Computed values

At the PBE+D3(BJ) level, NaH4N3C3O4 [P-1] (remark: doubtful) shows a direction-averaged hole mass m_h (harmonic mean) of 6.689 m_0.